Simulation summary

With LAK on r2SCAN geometries, we obtain for a Ga atom (bonded to 4 O; 3.06 Å from the defect) at interstitial H (charge -1; as H on metal; nearest metals Ga at 1.7 Å, Ga at 1.8 Å, Zn at 2.7 Å, Zn at 3.0 Å and Ga at 3.1 Å) in amorphous gallium-zinc oxide (2:1 Ga:Zn) (remark: such values missed their lab check; a learned potential made the glass; usually not the lowest form at this charge) a quadrupole interaction constant C_Q of the ⁷¹Ga nucleus of 6.7 MHz.
Calculations on the elementary step HI(ads) + O(ads) → OH(ads) + I(ads) on Mo/Si-terminated tetragonal MoSi<sub>2</sub>(110) with rev-vdW-DF2 (remark: not checked against measurements) yield an energy of reaction with all species adsorbed separately of -0.80 eV.